Task: estimate the SevenNet-0 (machine-learned potential) result for Rb₂ZrBr₃Cl₃ (Fmm2).
Answer: E_form -1.89 eV/atom